Simulation summary

formula	symmetry	case	theory	remark	result
β-Si3N4	P63/m	Tc on Si's site, net spin 2 μB at charge +1 and 1 μB at charge 0	DD-r²SCAN	-	transition level above valence band (+1/0) 2.22 eV; transition level below conduction band (+1/0) 4.73 eV
reconstructed bare monoclinic HfO<sub>2</sub>(001) with 2.8 nm⁻² of O sites then each taken by 2 F	-	recoil ejection of Hf from the surface, kick along the outward normal to the Hf atom, which has 4 Hf-O and 2 Hf-F bonds to the surface and lies 1.21 Å below the highest atom, 1.06 nm² cell at 0 K	DFT (r2SCAN)	on a coarse k-mesh that may miss the band edges	calculated band gap of the slab (before the kick) 4.29 eV
hydroxylated hexagonal La<sub>2</sub>O<sub>3</sub>(0001) (10.0 OH/nm²)	-	surface O atom (bonded to H and 2 La; 0.2 Å above the adsorbate-free surface's top heavy atom) beside reacted XeF2 (split into Xe (with no bond to the surface) and 2 × F (on La)), coverage 0.83 per nm²	HSE06 ΔSCF on r²SCAN+rVV10 geometries	its lab check passed, but had no case like this; one of several forms of this termination; the surface is metastable, as it has a lower form; the substrate's O line converged slowly; other products may be lower; a little less sure, as it converged slowly	core-level O 1s binding-energy shift (relative to the substrate's own line) 2.04 eV
clean amorphous Al<sub>2</sub>O<sub>3</sub>	-	surface Al atom (bonded to 3 O, and to O of the adsorbate; 0.6 Å below the adsorbate-free surface's top heavy atom) beside reacted EtOH (split into C2H5O (on Al) and H (on O)), coverage 0.90 per nm²	r²SCAN ΔSCF on r²SCAN+rVV10 geometries	one small patch, and a learned potential made the glass; its calibration, in a metal, may not carry over; other products may be lower	core-level Al 2p3/2 binding energy (from the vacuum level of the adsorbate-free surface, calibrated to one measured line) 79.97 eV
bixbyite Y<sub>2</sub>O<sub>3</sub>	-	aluminum-on-yttrium substitution neighboring a silicon-on-yttrium substitution, charge +1, on the Y site with 6 O at 2.28 Å and the Y site with 6 O at 2.25 to 2.33 Å	DFT (r2SCAN)	-	Bader charge of Y (one atom 3.0 Å from the defect's centre) 2.22 e; Bader charge of Y (one atom 3.1 Å from the defect's centre) 2.21 e; Bader charge of O (one atom 3.5 Å from the defect's centre) -1.41 e; Bader charge of O (one atom 3.6 Å from the defect's centre) -1.53 e; Bader charge of Y (one atom 3.6 Å from the defect's centre) 2.21 e; Bader charge of O (one atom 3.7 Å from the defect's centre) -1.58 e
BH<sub>3</sub>* → BH<sub>2</sub>* + H* step on rhodium(111) carrying 2.5 preadsorbed N,N'-dimethylacetamidinate (Me-amd) ligands per nm²	-	1.57 nm² cell, Me-amd: N,N'-dimethylacetamidinate	r²SCAN+rVV10//rev-vdW-DF2	the same calculation in rev-vdW-DF2 missed its lab check on clean surfaces' barriers; the slab's lower magnetic state isn't used	activation barrier from the adsorbed reactant 0.13 eV; reverse activation barrier from the separately adsorbed products 0.26 eV
(0001) LaF<sub>3</sub>	-	reaction La(CF3COO)2* + F* → La vacancy + LaF(CF3COO)2(g) at a top La atom (originally bonded to 9 F), 1.33 nm² cell	HSE06-D3(BJ)//r²SCAN+rVV10	not checked against measurements	desorption energy of the etch product 6.03 eV
gallium adatom on ruthenium (0001)	-	-	r²SCAN+rVV10	this method missed its lab check on metal adatoms	adsorption energy from the free atom (negative if bound) -3.937 eV
single Sn adatom on 1L-MoSe<sub>2</sub>	-	unreacted with the surface	rev-vdW-DF2	the same calculation in r2SCAN+rVV10 missed its lab check; the program warned about an electronic state	binding energy against the free atom (positive if bound) 1.12 eV
amorphous multicomponent oxide with In, Ga and Zn cations in a mole ratio of 4:1:1	-	O atom (bonded to 2 In and 1 Ga; 2.57 Å from the defect) at interstitial H (charge -1; as a hydroxyl; nearest metals In at 2.6 Å, In at 2.7 Å, In at 2.7 Å, In at 3.0 Å and In at 3.1 Å)	DFT (r2SCAN)	not checked against measurements; a learned potential made the glass; it may ionize in a larger cell; metals trap two of the electrons, and in HSE06 such forms are almost never as stable as charge +1; without the cell's charged background, about 0.2 eV higher per unit of positive charge; with the core hole its sign may differ	initial-state O 1s binding-energy shift (relative to its element's mean in the defect-free film) -0.27 eV; initial-state O 1s binding-energy shift (relative to the same atom without the defect) -0.09 eV
amorphous multicomponent oxide with In, Ga and Zn cations in a mole ratio of 1:3:2	-	Ga atom (neighbours O at 1.91, 1.91, 1.99, 2.06 and 2.12 Å; H at 1.88 Å; nearest metal Zn at 2.86 Å; 1.88 Å from the defect) at interstitial H (charge -1; as H on metal; nearest metals In at 1.9 Å, Ga at 1.9 Å, Zn at 2.0 Å, Ga at 3.1 Å and Ga at 3.3 Å)	HSE06 on r²SCAN geometries	such values missed their lab check; a learned potential made the glass; usually not the lowest form at this charge; the sign means little, as η is near 1	quadrupole coupling C_Q of ⁷¹Ga -16.2 MHz; field-gradient asymmetry η 1
monoclinic ZrO<sub>2</sub>	P2<sub>1</sub>/c, No. 14	aluminum-on-zirconium substitution neighboring interstitial fluorine, charge -1, spin 1/2, about C1 symmetry, nucleus: O with 1 O at 2.07 Å and 3 Zr at 2.09 to 2.18 Å, 2.07 Å from the atom with the most spin	hybrid DFT (HSE06)	this charge is never the stable one	isotropic ¹⁷O hyperfine coupling a -54.0 MHz; axial ¹⁷O hyperfine coupling b (A∥ = a + 2b) -59.5 MHz; quadrupole coupling eQVzz/h of ¹⁷O -3.92 MHz; field-gradient asymmetry η 0.31; net spin on the atom (in its Voronoi cell) 0.354 electrons; net s spin on the atom (in its PAW sphere) 0.009 electrons
α-quartz SiO2	P3221	F on O's site next to a vacancy of O, net spin 1 μB at charge 0 and 0 μB at charge -1, in a metastable form at charge -1	hybrid DFT (HSE06)	such energies were too low in their lab check	vertical emission energy if radiative (electron capture at charge 0) 0.24 eV; vertical photoionization energy (electron release from charge -1) 3.15 eV; vertical emission energy if radiative (hole capture at charge -1) 4.67 eV; vertical photoionization energy (hole release from charge 0) 7.58 eV
hydroxylated bixbyite In2O3(111), with 3.4 bridging OH per nm²	-	reaction O-SnBr3* + H2O → O-SnBr2(OH)* + HBr (co-reactant's ligand exchange; following O-H* + SnBr4 → O-SnBr3* + HBr; the grafted Sn is bonded to one O and one OH of the surface), 1.78 nm² cell	r²SCAN+rVV10	this method missed its lab check on barriers; a higher saddle may lie on the way; a lower path may exist; the barrier may be largely the molecule's release from another site	activation barrier (from the adsorbed state) 1.53 eV; transition-state energy (relative to the separated reactants) 0.42 eV; reverse barrier (from the adsorbed products) 0.08 eV; overall barrier (largest rise from any state to a later one, desorption included) 1.80 eV
zinc-blende GaAs	F-43m	Ca migration by the interstitial mechanism, path: the lowest for long-range travel, charge +2	DFT-PBEsol	-	migration barrier 1.40 eV
AlN(0001) with 3/4 ML of F (1 ML = one per top-layer Al atom)	-	surface Al atom (bonded to 3 N, and to O of the adsorbate; 1.7 Å below the adsorbate-free surface's top heavy atom) beside intact adsorbed MeOH, coverage 1.00 per nm²	HSE06 ΔSCF on r²SCAN+rVV10 geometries	its lab check passed, but had no case like this; the slab has an unscreened polarization field; the slab's own field lowers the top's lines by roughly 0.55 eV against the substrate's; a bond of the surface opens	core-level Al 2p3/2 binding-energy shift (relative to the substrate's own line) 0.35 eV
Al(CH3CH(CH2)CH3)2(CH3) adsorbed on Al-terminated D023-ZrAl3(110)	-	-	detailed balance with unit sticking on rev-vdW-DF2	this method missed its lab check on binding energies; some starts fell apart, so it may be short-lived	log10 of the desorption rate constant in s⁻¹ (200 °C) 5.0; log10 of the desorption rate constant in s⁻¹ (300 °C) 7.5; log10 of the desorption rate constant in s⁻¹ (400 °C) 9.3
free-standing (001) slab of antipolar orthorhombic (Pbca) ZrO<sub>2</sub> with 6 cation layers	-	indexed on a 10.1 × 5.3 × 5.1 Å cell, bare, doped with 1 Si for Zr per 53 Å² cell, dopants in the middle layers	PBEsol on r²SCAN+rVV10 geometries	not checked against measurements	solution energy (taking up α-cristobalite and giving off monoclinic ZrO2) 2.004 eV per Si; magnitude of the change on doping in the vacuum-level step 0.23 eV
gas-phase ligand-exchange reaction BH<sub>2</sub>Br + SiH<sub>4</sub> → BH<sub>3</sub> + SiH<sub>3</sub>Br	-	-	transition-state theory with Eckart tunneling on PW6B95-D3(BJ)//ωB97X-D3(BJ)	not checked against measurements	log10 of the rate constant in cm³ molecule⁻¹ s⁻¹ (100 °C, high-pressure limit) -18.7; log10 of the rate constant in cm³ molecule⁻¹ s⁻¹ (200 °C, high-pressure limit) -17.4; log10 of the rate constant in cm³ molecule⁻¹ s⁻¹ (300 °C, high-pressure limit) -16.6; log10 of the rate constant in cm³ molecule⁻¹ s⁻¹ (400 °C, high-pressure limit) -15.9
TaN	P-6m2	Cd migration by the vacancy mechanism, on Ta's site, paired with a vacancy of Ta	RPBE on r²SCAN geometries	not checked against measurements; activation energies built on it missed their lab check	migration barrier (within the (001) plane) 3.62 eV; upper bound on the migration barrier (in all three dimensions) 4.08 eV; top of the highest hop in which the guest moves (above the lowest guest-vacancy pair) 1.47 eV
germanium adatom on molybdenum (211)	-	-	RPBE	not checked against measurements	adsorption energy from the free atom (negative if bound) -4.895 eV
C	Fd-3m	O on C's site at the Frank partial of interstitial type, Burgers vector 1/3⟨111⟩, line along ⟨110⟩, fault plane (111), core structure: 5/7 ring, with every atom fourfold, one defect per 10.1 Å of line	DFT (r2SCAN)	this method missed its lab check in Si	binding energy to the dislocation (positive if they attract, Fermi level 0.14 eV above the valence band) 4.18 eV; binding energy to the dislocation (positive if they attract, Fermi level 3.3 eV above the valence band) 5.22 eV
a shorted capacitor of tetragonal (P42/nmc) ZrO2 (100) between Pt(110) electrodes	-	8 cation planes thick, clamped to the polar phase's lattice, pseudocubic indices, fourfold axis in the plane along the polar phase's long axis, fcc Pt strained to fit the film, abrupt single-domain model	r²SCAN+rVV10	not checked against measurements; the electrode is strained by up to 5.3%; an electrode reconstructed	out-of-plane electric field in the film (magnitude) 0.3 MV/cm
Ga-Zn-O in the amorphous phase (Ga:Zn at. ratio 5:1)	-	O atom (bonded to 2 Ga and 1 Zn at 1.83 to 2.00 Å) (the lower in coupling of 2 such), defect-free, quenched sample 5	LAK on r²SCAN geometries	such values missed their lab check; a learned potential made the glass	quadrupole coupling C_Q of ¹⁷O -5.07 MHz
NiGa	Pm-3m, No. 221	(1 0 0) surface, 17.3 Å slab, relaxed in the 1×1 cell, cut between atomic planes 1.44 Å apart, with Ga outermost on one side and Ni on the other, on the side cut with Ni outermost, for the outermost Ni atom	DFT (r2SCAN)	r2SCAN probably overstates the clean faces' magnetism	outward displacement from the bulk site -0.15 Å; lateral displacement from the bulk site 0.00 Å; Bader charge -0.20 e; shortest Ni-Ga distance 2.379 Å
interstitial hydrogen near the interface between Al<sub>2</sub>O<sub>3</sub> and Ge(001)	-	0.0 Å into the amorphous Al2O3 from interface 2, the lower (001) face of Ge against Al2O3, bonded to 1 O at charge +1, bonded to 1 Ge at charge -1, Fermi level at the VBM of Ge, against H2 molecules	HISS	one site in one model; not checked against measurements	formation energy (charge +1) -0.93 eV
stibnite Sb<sub>2</sub>S<sub>3</sub>	-	zirconium-on-antimony substitution, on the 4c site with 5 S neighbours at a mean 2.70 Å	r²SCAN+rVV10 with HSE06 band edges	a lower state may be missing; unreliable, as a larger cell changes the relaxation energy greatly; this method missed its lab check on levels	relaxation energy (hole capture at charge -1) 0.55 eV
diffusion of the pair of substitutional Ru and a vacancy on Al sites along the Σ5 (310)[001] symmetric tilt grain boundary in CsCl-type IrAl	-	-	DFT (r2SCAN)	not checked against measurements; not relaxed in its magnetic state	segregation energy from the same defect in bulk IrAl (negative if bound) -0.92 eV
V_O + H near the interface of a-La<sub>2</sub>O<sub>3</sub> on a-SiO<sub>2</sub>	-	0.3 Å into the amorphous SiO2 from interface 1	hybrid DFT (HSE06)	one site in one model; this method missed its lab check	isotropic La-139 hyperfine coupling of the atom with the most spin (charge state 0) 560.0 MHz
gaseous Al(N(CH3)2)2(C2H5)	-	-	ωB97X-D3(BJ)	-	dipole moment 0.22 D
amorphous multicomponent oxide with In, Ga and Zn cations in a mole ratio of 2:1:3	-	H on metal at an O vacancy holding one H (charge +1)	LAK on r²SCAN geometries	such values missed their lab check, which had only other elements; a learned potential made the glass; some sites include a lasting rearrangement of the glass	size of the quadrupole coupling C_Q of ²H (mean over 21 sites) 0.052 MHz; size of the quadrupole coupling C_Q of ²H (lowest of 21 sites) 0.034 MHz; size of the quadrupole coupling C_Q of ²H (highest of 21 sites) 0.090 MHz; scatter (1σ) of the size of the quadrupole coupling C_Q of ²H (over 21 sites) 0.014 MHz; size of the quadrupole coupling C_Q of ²H (mean over the 3 sites where it's bonded to 1 Ga and 1 Zn) 0.070 MHz; size of the quadrupole coupling C_Q of ²H (mean over the 6 sites where it's bonded to 2 In) 0.046 MHz
dissociation of adsorbed WO<sub>2</sub>Cl<sub>2</sub> into adsorbed WO<sub>2</sub>Cl and Cl on O-covered, Si-terminated tetragonal WSi<sub>2</sub>(112) (12.9 O nm⁻²)	-	1.24 nm² cell	rev-vdW-DF2	this method puts whole depositions too far uphill; the surface itself rearranges; an adsorbed state may be short-lived; it may split as it lands; the layer rearranges into a higher form than its reference, and a lower one may exist; may include a further rebuilding of the surface	reaction energy (each species adsorbed separately) -1.10 eV